First-principles data

With optB86b-vdW, we obtain for Cu3Pt (R-3m) (on the lattice of Cu3Ni) an electronic DOS in a window of about ±0.2 eV centered on the Fermi energy of 0.371 states/eV per atom and an average band velocity magnitude at EF of 7.552 10⁵ m/s. With r²SCAN, we obtain for anti-NiAs-type niobium nitride (-1.5% uniaxial deformation along [1-100]) an electronic DOS in a window of about ±0.2 eV centered on the Fermi energy of 0.176 states/eV per atom, an average band velocity magnitude at EF of 4.479 10⁵ m/s, an energy relative to the unstrained structure of 4.042 meV per atom and a uniaxial stress (tension positive) of -7.941 GPa. With mBEEF, we obtain for antiperovskite La3InO (Pm-3m) an electronic DOS in a window of about ±0.2 eV centered on the Fermi energy of 0.631 states/eV per atom. With r2SCAN+SOC, we obtain for In2Sb (No. 194) (remark: doubtful) an electronic DOS in a window of about ±0.2 eV centered on the Fermi energy of 0.333 states/eV per atom. Calculations on Hf2Ru (No. 123) (with the lattice vectors of Ta2Ru) with GAM yield an electronic DOS in a window of about ±0.2 eV centered on the Fermi energy of 0.785 states/eV per atom. With vdW-DF3-opt2, we obtain for Hf2S3SnTe3 (No. 156) an electronic DOS in a window of about ±0.2 eV centered on the Fermi energy of 0.316 states/eV per atom. With rSCAN, we obtain for dimolybdenum nitride (No. 166) (at a pressure of 2 GPa) an electronic DOS in a window of about ±0.2 eV centered on the Fermi energy of 0.537 states/eV per atom and an average band velocity magnitude at EF of 4.105 10⁵ m/s. With r²SCAN, we obtain for Hf2InV (No. 123) an electronic DOS in a window of about ±0.2 eV centered on the Fermi energy of 0.970 states/eV per atom, an average band velocity magnitude at EF of 3.034 10⁵ m/s, an unscreened plasma energy averaged over polarisation directions of 3.778 eV, an ωp (basal plane) of 4.254 eV, a free-carrier plasma energy in the c direction of 2.574 eV and a ⟨ρλ⟩ (orientational average) of 12.29 10⁻¹⁶ Ω m². Calculations on Au3Pt (No. 12) (-1.2% isotropic strain within the (001) plane) with SG4 yield an electronic DOS in a window of about ±0.2 eV centered on the Fermi energy of 0.397 states/eV per atom, an average band velocity magnitude at EF of 7.825 10⁵ m/s, an energy relative to the unstrained structure of 1.916 meV per atom and an avg. in-plane stress (+ = tension) of -1.522 GPa. Calculations on As2InZn (No. 10) (with the lattice vectors of InAuAs2) with HSE03 yield an electronic DOS in a window of about ±0.2 eV centered on the Fermi energy of 0.397 states/eV per atom and an average band velocity magnitude at EF of 7.238 10⁵ m/s. Calculations on Ba2Rh (P-3m1) (on the lattice of Ba2Au) with SOGGA yield an electronic DOS in a window of about ±0.2 eV centered on the Fermi energy of 0.750 states/eV per atom and an average band velocity magnitude at EF of 3.997 10⁵ m/s. Calculations on Cu2NiSn (No. 38) with HSE yield an electronic DOS in a window of about ±0.2 eV centered on the Fermi energy of 0.310 states/eV per atom. Calculations on C2GaSTi4 (No. 187) with r2SCAN+rVV10 yield an electronic DOS in a window of about ±0.2 eV centered on the Fermi energy of 0.274 states/eV per atom. Calculations on As2SeTe2 (No. 71) with GGA-PBEsol yield an electronic DOS in a window of about ±0.2 eV centered on the Fermi energy of 0.435 states/eV per atom, a G_Hill of 19.93 GPa, an isotropic Young's modulus in the Voigt–Reuss–Hill (VRH) scheme of 52.80 GPa, a Poisson's ratio (Hill) of 0.325, a speed of sound (longitudinal, polycrystalline) of 3.493 km s⁻¹ and a shear sound speed (polycrystalline) of 1.779 km s⁻¹. With r2SCAN-L, we obtain for GeSi3TaW (No. 99) (-1.6% isotropic strain within the (100) plane) an electronic DOS in a window of about ±0.2 eV centered on the Fermi energy of 0.227 states/eV per atom. Calculations on Pb7Sn3 (No. 12) (-1% isotropic strain within the (001) plane) with LDA yield an electronic DOS in a window of about ±0.2 eV centered on the Fermi energy of 0.489 states/eV per atom. With LAK, we obtain for Ge2Sn (No. 44) an electronic DOS in a window of about ±0.2 eV centered on the Fermi energy of 0.005 states/eV per atom. With mBEEF, we obtain for Hf3S4Te2 (No. 12) (+1% isotropic strain within the (100) plane) an electronic DOS in a window of about ±0.2 eV centered on the Fermi energy of 0.098 states/eV per atom. With r2SCAN+rVV10, we obtain for AlNiZr (No. 194) an electronic DOS in a window of about ±0.2 eV centered on the Fermi energy of 0.493 states/eV per atom. With HSEsol, we obtain for AuGaMg6 (No. 139) an electronic DOS in a window of about ±0.2 eV centered on the Fermi energy of 0.305 states/eV per atom. With GGA-PBEsol, we obtain for CGeTa2 (No. 160) an electronic DOS in a window of about ±0.2 eV centered on the Fermi energy of 0.314 states/eV per atom and an average band velocity magnitude at EF of 5.991 10⁵ m/s. With r²SCAN, we obtain for A15 V3Ge (Pm-3n) (-0.5% uniaxial strain along [001]) an electronic DOS in a window of about ±0.2 eV centered on the Fermi energy of 1.398 states/eV per atom, an energy relative to the unstrained structure of 0.042 meV per atom and a uniaxial stress (tension positive) of -0.684 GPa. With HSE, we obtain for AuMg2Ni (No. 225) an electronic DOS in a window of about ±0.2 eV centered on the Fermi energy of 0.327 states/eV per atom, an average band velocity magnitude at EF of 10.70 10⁵ m/s, a G_Hill of 26.19 GPa, an isotropic Young's modulus in the Voigt–Reuss–Hill (VRH) scheme of 71.70 GPa, an elastic tensor component C11 of 98.91 GPa and an elastic tensor component C12 of 87.32 GPa. Calculations on Ge2TaTi3 (No. 164) with optPBE-vdW yield an electronic DOS in a window of about ±0.2 eV centered on the Fermi energy of 0.654 states/eV per atom.